formula & case & method & remark & result \\
\hline
amorphous InGaZnO4 of low density (4.75 g/cm³) & In atom (bonded to 4 O; 3.15 Å from the defect) at an O vacancy holding one H (charge -1; as H on metal; the missing O was bonded to 1 In, 1 Ga and 2 Zn; nearest metals Zn at 1.7 Å, Ga at 2.0 Å, Zn at 2.3 Å, In at 2.5 Å and Zn at 3.2 Å) & LAK on r2SCAN geometries & such values missed their lab check, which had only other elements; a learned potential made the glass; it may ionize in a larger cell; metals trap two of the electrons, and in HSE06 such forms are almost never as stable as charge +1 & quadrupole coupling C_Q of ¹¹⁵In -309 MHz \\
amorphous 10:1:1 indium-gallium-zinc oxide & In atom (bonded to 5 O at 2.07 to 2.29 Å), defect-free, quenched sample 4 & r2SCAN & such values missed their lab check, which had only other elements; a learned potential made the glass & quadrupole coupling C_Q of ¹¹⁵In -273 MHz; field-gradient asymmetry η 0.36 \\
amorphous 2:1:1 indium-gallium-zinc oxide & In atom (bonded to 6 O; 2.57 Å from the defect) at interstitial H (charge +1; as a hydroxyl; nearest metals Zn at 2.5 Å, Ga at 2.5 Å, In at 2.6 Å, Ga at 2.7 Å and In at 2.8 Å) & LAK on r2SCAN geometries & such values missed their lab check, which had only other elements; a learned potential made the glass & quadrupole coupling C_Q of ¹¹⁵In -54 MHz \\
amorphous 1:1:4 indium-gallium-zinc oxide & In atom (bonded to 6 O; 2.58 Å from the defect) at interstitial H (charge +1; as a hydroxyl; nearest metals Zn at 2.5 Å, Zn at 2.5 Å, In at 2.6 Å, Zn at 2.7 Å and In at 2.7 Å) & HSE06 on r2SCAN geometries & such values missed their lab check, which had only other elements; a learned potential made the glass; includes a lasting rearrangement of the glass & quadrupole coupling C_Q of ¹¹⁵In 254 MHz \\
amorphous ternary oxide containing indium and zinc in a mole ratio of 1 to 1 & In atom (bonded to 6 O; to 5 O without the defect; 3.50 Å from the defect) at interstitial H (charge -1; as H on metal; nearest metals In at 1.8 Å, Zn at 2.3 Å, Zn at 2.6 Å, Zn at 2.7 Å and In at 3.2 Å) & r2SCAN & such values missed their lab check, which had only other elements; a learned potential made the glass; usually not the lowest form at this charge & quadrupole coupling C_Q of ¹¹⁵In -301 MHz; field-gradient asymmetry η 0.10 \\
amorphous ternary oxide containing indium and gallium in a mole ratio of 3 to 1 & In atom (bonded to 5 O at 2.07 to 2.34 Å), defect-free, quenched sample 3 & r2SCAN with semicore states & such values missed their lab check, which had only other elements; a learned potential made the glass & quadrupole coupling C_Q of ¹¹⁵In -268 MHz \\
amorphous In-Zn oxide (In:Zn = 5:1) & In atom (bonded to 6 O; 4.00 Å from the defect) at interstitial H (charge -1; as a hydroxyl; nearest metals In at 2.4 Å, In at 2.7 Å, In at 2.7 Å, In at 2.7 Å and In at 2.8 Å) & r2SCAN & such values missed their lab check, which had only other elements; a learned potential made the glass; it may ionize in a larger cell; metals trap two of the electrons, and in HSE06 such forms are almost never as stable as charge +1 & quadrupole coupling C_Q of ¹¹⁵In -196 MHz; field-gradient asymmetry η 0.78 \\
amorphous 5:1:3 indium-gallium-zinc oxide & In atom (bonded to 5 O; 3.36 Å from the defect) at interstitial H (charge +1; as a hydroxyl; nearest metals Zn at 2.2 Å, Ga at 2.5 Å, In at 2.7 Å, In at 2.7 Å and In at 2.7 Å) & LAK on r2SCAN geometries & such values missed their lab check, which had only other elements; a learned potential made the glass; the structure isn't a minimum in HSE06 & quadrupole coupling C_Q of ¹¹⁵In -217 MHz \\
amorphous 4:1:1 indium-gallium-zinc oxide & In atom (bonded to 6 O; 3.54 Å from the defect) at interstitial H (charge +1; as a hydroxyl; nearest metals In at 2.4 Å, In at 2.8 Å, In at 2.8 Å, In at 2.9 Å and Ga at 3.0 Å) & r2SCAN & such values missed their lab check, which had only other elements; a learned potential made the glass & quadrupole coupling C_Q of ¹¹⁵In 226 MHz; field-gradient asymmetry η 0.88 \\
amorphous 4:2:3 indium-gallium-zinc oxide & In atom (neighbours O at 2.02, 2.14, 2.19, 2.26 and 2.29 Å; H at 1.94 Å; nearest metal In at 3.07 Å; 1.94 Å from the defect) at an O vacancy holding two H (charge +2; as one H on metal and a hydroxyl; the missing O was bonded to 3 In and 1 Zn; nearest metals In at 2.0 Å, Zn at 2.1 Å, In at 2.3 Å, In at 2.7 Å and Ga at 3.1 Å) & LAK on r2SCAN geometries & such values missed their lab check, which had only other elements; a learned potential made the glass; the sign means little, as η is near 1 & quadrupole coupling C_Q of ¹¹⁵In 215 MHz; field-gradient asymmetry η 0.91 \\
amorphous In2O3 & In atom (bonded to 5 O; 3.45 Å from the defect) at interstitial H (charge -1; as H on metal; nearest metals In at 1.8 Å, In at 1.9 Å, In at 2.8 Å, In at 2.9 Å and In at 3.5 Å) & r2SCAN & such values missed their lab check, which had only other elements; a learned potential made the glass; usually not the lowest form at this charge & quadrupole coupling C_Q of ¹¹⁵In -134 MHz; field-gradient asymmetry η 0.23 \\
amorphous 5:1:6 indium-gallium-zinc oxide & In atom (bonded to 5 O at 2.14 to 2.32 Å), defect-free, quenched sample 4 & r2SCAN & such values missed their lab check, which had only other elements; a learned potential made the glass & quadrupole coupling C_Q of ¹¹⁵In 177 MHz; field-gradient asymmetry η 0.67 \\